beta-trisilicon tetranitride, H–Al complex (H_i–Al_Si), charge -1, spin 1/2, about Cs symmetry, nucleus: Si with 4 N at 1.73 to 1.74 Å, 2.74 Å from the atom with the most spin by r2SCAN on HSE06 geometries (remark: this charge is never the stable one) → ∫(ρ↑ − ρ↓) dV over the atom's Voronoi cell -0.001 electrons
low-density a-InGaZnO4 model with ρ = 5.53 g·cm⁻³, Ga atom (neighbours O at 1.81, 1.85, 1.85 and 1.93 Å; nearest metal Zn at 2.88 Å; 6.28 Å from the defect) at an O vacancy holding one H (charge 0; as H on metal; the missing O was bonded to 1 In, 1 Ga and 1 Zn; nearest metals Zn at 1.8 Å, In at 2.4 Å, Ga at 2.8 Å, In at 3.2 Å and Zn at 3.4 Å) by DFT (r2SCAN) (remark: a learned potential made the glass; it may ionize in a larger cell; this form is never the stable one in HSE06) → s-projected atomic spin population (PAW sphere) 0.003 electrons, p-orbital spin population in the atom's PAW sphere 0.001 electrons, atomic d spin population ρ_d within the PAW radius 0.001 electrons
SiO2 on Si0.5Ge0.5(001) strained to Si, Si atom (bonded to 1 N at 1.63 Å, 2 O at 1.65 to 1.67 Å and 1 Si at 2.29 Å; bonded to the added N; 0.2 Å into the Si0.5Ge0.5 from the interface) at an O vacancy with added N (charge -1; 0.1 Å into the Si0.5Ge0.5 from the interface) in a stack by r2SCAN ΔSCF on HSE06 geometries (remark: atoms' shifts narrowly missed their lab check; one small model of the interface; the alloy is an ordered stand-in; includes a wider rearrangement of the stack; atoms move off their sites; the frozen core made Si's shifts 12% too large in test molecules) → Si 2p core-level shift relative to the same atom in the defect-free structure -0.43 eV
TiN (titanium(III) nitride) in Fm-3m, compressed along the [100] axis, cell otherwise free to relax by DFT (r2SCAN) (remark: past the first instability in r2SCAN) → true stress in compression at 26% strain 526.9 GPa, true stress in compression at 28% strain 561.6 GPa, true stress in compression at 30% strain 573.6 GPa
gas-phase reaction CH3C(O)OH + cyclo[OSiH2OSiH2OSiH2] → CH3C(O)OSiH2OSiH2OSiH2OH, second reactant: a molecular model of a siloxane ring of three Si; surface modeled: silica by PBE0-D3(BJ)//ωB97X-D3(BJ) (remark: not checked against measurements) → enthalpy change of the reaction at 298 K -24.1 kJ/mol
the reaction MoOCl4* + Zn* → MoOCl3* + ZnCl* on Mo(110) by RPBE//rev-vdW-DF2 (remark: this method puts whole depositions too far uphill) → energy change of the surface reaction, each species adsorbed on its own -0.37 eV
Rh (elemental rhodium) in Fm-3m, open step edge parallel to [11-2] between (111) terraces, unreconstructed, monatomic step, from vicinal (243), terrace width 8.0 Å by DFT (PBEsol) → decrease in step formation energy per step period upon structural relaxation 150 meV, number of missing neighbors within 3.20 Å per step period, in excess of those of the terraces 4, period along the step edge 4.62 angstrom, step height 2.18 angstrom
OH-terminated 4H-SiC(0001) (one OH per surface Si atom), reaction O-H* + MoF6 → O-MoF5* + HF, in-plane cell area 0.98 nm², pressure of the gas 10 Pa by transition-state theory on r2SCAN+rVV10 (remark: this method missed its lab check on sticking probabilities; a higher saddle may lie on the way; on the hexagonally stacked one of this polytype's two terraces) → log10 k_r (reverse reaction, k_r in s⁻¹) at 250 °C 8.8, base-10 logarithm of the reactive sticking coefficient, 250 °C -4.2
o-Hf0.5Zr0.5O2(100)/a-SiO2 heterostructure, O atom (bonded to 3 Si at 1.75 to 1.82 Å; 4.5 Å from the defect's centre; 5.1 Å into the amorphous SiO2 from the interface) at an O vacancy (charge +2; 3.3 Å into the amorphous SiO2 from the interface) in a stack by HSE06 ΔSCF (remark: atoms' shifts narrowly missed their lab check; one small model of the interface; the alloy is an ordered stand-in; includes this model's interface dipole) → core-level O 1s binding-energy shift (relative to the mean line inside the orthorhombic Hf0.5Zr0.5O2 without the defect) 5.01 eV
Pca2₁ ZrO2 with 3.12% Ba on cation sites, compensated by vacancies on 1.56% of O sites, (001) film, +1% biaxial strain, Zr31BaO63 SQS cell, single domain, axis 1 = long axis, axis 3 ∥ P (fluorite reference) by DFT (LDA) (remark: not checked against measurements) → out-of-plane d33,f of a substrate-clamped film -6.06 pm/V
rearranged form of amorphous SiO2 with OH, after adsorbing 2.8 HF per nm², reaction HF(g) → HF(surface, split or whole), 1.45 nm² cell by RPA@PBEsol//r2SCAN+rVV10 (remark: not checked against measurements; a rebuilt layer, which a real surface needn't reach; one patch of a glass that a learned potential made) → integral reaction energy at this coverage, averaged from zero coverage -0.85 eV
rutile TiO2 with 1 Mg_Ti and 1 V_O per 8-f.u. cell, MoO2-clamped (110) epitaxial film, most stable arrangement identified, space group P1, ideal rutile axis convention with a ≤ b, fixed-strain monodomain values at 0 K by DFT (LDA) (remark: the same calculation in r2SCAN+rVV10 missed its lab check; for one orientation of the dopants; the cell is polar, so this may be a frozen ferroelectric's response; undoped rutile TiO2 comes out much too soft) → mean static dielectric constant ε_0 46.2, static ε_r perpendicular to the film surface 39.9, static ε_r (E ∥ a) 39.5, total (electronic + ionic) dielectric constant along b 40.3, total (ionic + electronic) dielectric constant in the c direction 58.8
electron-induced dipolar dissociation of gaseous Fe(CO)2(NO)2 into Fe(CO)2(NO)⁺ and NO⁻ by PBE0-D3(BJ)//ωB97X-D3(BJ) (remark: not checked against measurements) → thermodynamic threshold energy at 0 K 8.93 eV
bare (110) face of RuAl, Si atom (bonded to N and 3 C; one of 2 alike) of intact adsorbed SiMe3(NHSiMe3), adsorption density 1.00 nm⁻² by r2SCAN on r2SCAN+rVV10 geometries (remark: at best metastable, as a reacted form is lower) → Si Bader charge (ground state) 2.88 e
adsorbed rhodium cluster of 4 atoms on clean MgO(100), most stable of the structures adsorbed flat by r2SCAN+rVV10 → shortest intracluster Rh–Rh distance 2.51 angstrom, distance to the nearest surface O atom 2.19 angstrom, net Bader charge of the cluster -0.61 e, μ_spin(cluster), Hirshfeld 5.6 Bohr magnetons, E_adh, frozen free-cluster reference (positive = bound) 3.77 eV
antipolar orthorhombic (Pbca) ZrO2 doped with 25 cat.% Sn, fully relaxed Zr24Sn8O64 supercell, one special quasi-random structure by HSE06 on r2SCAN+rVV10 geometries (remark: not checked against measurements) → energy above the polar orthorhombic phase (Pca2_1) 19.0 meV per formula unit